{"formula": "gas-phase oxidative addition of HBr to Rh(CH2CHCH2)(CO)2 to form RhH(CH2CHCH2)Br(CO)2", "xc": "ωB97M-V//ωB97X-D3(BJ)", "remark": "this method missed its lab check on transition metals' reaction enthalpies; the path may end in a higher isomer of the product", "ΔrH(298 K) [kJ mol⁻¹]": -50.8, "molar Gibbs energy change on reaction at 100 °C and a pressure of 1 bar [kJ mol⁻¹]": 7.6, "molar Gibbs energy change on reaction at 200 °C and a pressure of 1 bar [kJ mol⁻¹]": 23.4, "molar Gibbs energy change on reaction at 300 °C and a pressure of 1 bar [kJ mol⁻¹]": 39.2, "molar Gibbs energy change on reaction at 400 °C and a pressure of 1 bar [kJ mol⁻¹]": 55.0}
{"formula": "amorphous Al2O3 surface with OH at an areal density of 7.2 nm⁻²", "case": "N atom (in a molecule with no bond to the surface; bonded to 2 C and Si; accepting an H bond from O) of intact adsorbed SiH3(NiPr2), surface concentration Γ = 0.90 nm⁻²", "xc": "r2SCAN ΔSCF on r2SCAN+rVV10 geometries", "remark": "not checked against measurements; one small patch, and a learned potential made the glass; the surface is metastable, as it has a lower form", "N 1s photoelectron binding-energy shift ΔEb, taking N bonded to 2 C and Si in gaseous SiH3(NiPr2) as zero [eV]": 0.02, "initial-state effect on the N 1s BE shift relative to the N atom bonded to 2 C and Si in SiH3(NiPr2) vapor [eV]": 0.92, "N 1s core-level shift, final-state (screening) term, referenced to N bound to 2 C and Si in gaseous SiH3(NiPr2) [eV]": -0.90}
{"formula": "beta-silicon nitride", "case": "C-Ti pair (CSi–TiSi), N↑ − N↓ equivalent to 1 μB at q = -1 and 0 μB at q = -2, higher-lying local minimum at q = -2", "xc": "DD-r2SCAN", "remark": "it has rearranged away from the named sites; a lower electronic state was found; one vibration describes it poorly; from an extrapolated curve; such barriers missed their lab check, and real ones can be far lower", "Eb,n (classical, CC diagram, q = -1 before capture) [eV]": 0.01}
{"formula": "zinc-blende CdTe", "sg": "F-43m", "case": "Ag on Cd's site", "xc": "DD-RSH-CAM", "shortest Ag–Te bond length, q = 0 [angstrom]": 2.77, "Δr(Ag) from the lattice site, q = 0 [angstrom]": 0.01, "shortest Ag–Te bond length, q = -1 [angstrom]": 2.78, "Δr(Ag) from the lattice site, q = -1 [angstrom]": 0.01}
{"formula": "vapor-phase conversion of Sn(CH3)4 and GeH4 into SnH(CH3)3 and GeH3CH3 by exchange of ligands", "xc": "ωB97M-V//ωB97X-D3(BJ)", "remark": "not checked against measurements", "ΔrH(298 K) [kJ mol⁻¹]": -2.5, "molar Gibbs energy change on reaction at 100 °C and a pressure of 1 bar [kJ mol⁻¹]": -10.3, "molar Gibbs energy change on reaction at 200 °C and a pressure of 1 bar [kJ mol⁻¹]": -12.8, "molar Gibbs energy change on reaction at 300 °C and a pressure of 1 bar [kJ mol⁻¹]": -15.3, "molar Gibbs energy change on reaction at 400 °C and a pressure of 1 bar [kJ mol⁻¹]": -17.8}
{"formula": "SiO2 on Si(001)", "case": "Si dangling bond (backed by three Si, a model of the Pb1 centre) near the interface, 0.6 Å into the Si from interface 2, total charge 0, reaction: Si-H + H2S → Si-SH + H2", "xc": "r2SCAN", "remark": "one path at one site in one model; not checked against measurements", "energy of the transition state with respect to a lone neutral passivated site and a free H2S molecule [eV]": 2.35, "energy of the final configuration relative to an isolated uncharged passivated centre and one H2S molecule in vacuum [eV]": 0.49}
{"formula": "baddeleyite (zirconia)", "case": "Hf-Ti pair (HfZr–TiZr), charge -1, spin 1/2, about C1 symmetry, nucleus: Hf with 7 O at 2.07 to 2.26 Å, part of the defect, 3.43 Å from the atom with the most spin", "xc": "r2SCAN on HSE06 geometries", "∫(ρ↑ − ρ↓) dV over the atom's Voronoi cell [electrons]": 0.000}
{"formula": "amorphous In-Ga-Zn oxide (In:Ga:Zn = 10:1:1)", "case": "O atom (bonded to 3 In and 1 Zn; 3.52 Å from the defect) at interstitial H (charge +1; as a hydroxyl; nearest metals Ga at 2.4 Å, In at 2.6 Å, In at 2.8 Å, In at 2.9 Å and Zn at 3.2 Å)", "xc": "LAK on r2SCAN geometries", "remark": "such values missed their lab check; a learned potential made the glass; includes a lasting rearrangement of the glass", "NQCC C_Q for ¹⁷O [MHz]": -2.22}
{"formula": "amorphous In-Zn oxide (In:Zn = 1:2)", "case": "O atom (bonded to 2 In and 2 Zn; to 2 In and 1 Zn without the defect; 3.53 Å from the defect) at interstitial H (charge +1; as a hydroxyl; nearest metals Zn at 2.3 Å, Zn at 2.5 Å, In at 2.7 Å, In at 2.7 Å and In at 2.7 Å)", "xc": "LAK on r2SCAN geometries", "remark": "such values missed their lab check; a learned potential made the glass", "NQCC C_Q for ¹⁷O [MHz]": -2.43}
{"formula": "(10-14) facet of CoCl2", "case": "ligand transfer Cl* + H(Me2amd) → Me2amd* + HCl (Me2amd = N,N'-dimethylacetamidinate), which hands Me2amd to a top Co atom (originally bonded to 5 Cl), surface area of 1.49 nm² per cell", "xc": "RPBE//r2SCAN+rVV10", "remark": "r2SCAN+rVV10 missed its lab check on barriers; a lower path may exist; the saddle may be that of another motion", "ΔE‡ relative to the adsorbed state [eV]": 1.79, "ΔETS (relative to the separated reactants) [eV]": 1.33, "barrier for the reverse step, starting from the adsorbed products [eV]": 0.05}
{"formula": "HfZrO4", "sg": "Pc", "case": "Ti on Hf's site, net spin 1 μB at charge -1 and 2 μB at charge -2", "xc": "r2SCAN", "remark": "from an extrapolated curve; such barriers missed their lab check, and real ones can be far lower", "electron capture barrier from Marcus theory (initial charge state -1) [eV]": 0.07}
{"formula": "clean diamond(001)-2×1", "case": "neutral N atom on C's site, 1.01 nm² cell", "xc": "r2SCAN+rVV10", "remark": "this method missed its lab check; a carrier lies partly on the slab's underside; includes a rearrangement of the surface; its electronic state is in doubt; the reference's carrier lies at the surface, so it depends on that one's depth", "layer-9-to-top-layer segregation energy, negative values favour segregation [eV]": -3.84, "E_seg, 9th → 2nd layer (negative if favorable) [eV]": -1.34, "energy of the atom in the third layer between the dimer rows relative to the ninth layer [eV]": -0.55, "segregation energy from the ninth to the fourth atomic layer (between the dimer rows), negative if favourable [eV]": -0.57, "energy change on moving the atom from the ninth to the fourth layer, beneath a dimer row [eV]": -1.15, "ΔE_seg (L9 → L6), <0 favourable [eV]": -0.38}